Computed values

formula  symmetry  method  remark  formation energy [eV per atom]
ZrVSb  I4/mmm  r²SCAN+D3(BJ)-ATM  -  -0.56
MgAs₂  #33  HSE06  -  -0.40
Sn₃Ge₄Se₂Te₅  #8  r²SCAN+rVV10  -  -0.17
Sc3GaN4  C2/c  rSCAN  doubtful: it includes the strain energy of another functional's geometry  -1.66
Au₅Zn₄Al  #123  PBEsol  -  -0.25
La2Ni3AlGe4  P-4m2  HSE06  -  -0.76
Cu₂HgSnSe₂S₂  #42  SOGGA  -  -0.27
Hf₃S₄SeTe  #8  vdW-DF3-opt2  -  -1.51